| crystal | space group | method | remark | highest-frequency Γ mode without LO–TO splitting [cm-1] |
|---|---|---|---|---|
| TiTaSi₃C₅ | P3m1 | SevenNet-0 (machine-learned potential) | without LO-TO splitting | 801 |
| TiIr | P4/mmm | GAM | without LO-TO splitting | 238 |
| ZnYSn₂ | P4/mmm | HSEsol | without LO-TO splitting | 194 |
| alpha′-Ag3In | Pm-3m | HSE12 | without LO-TO splitting | 146 |